Compound	Space group	Theory	Shear modulus [GPa]	Young's modulus [GPa]
Mn3Ga2Al2	P4/mmm	DFT-r2SCAN	65	153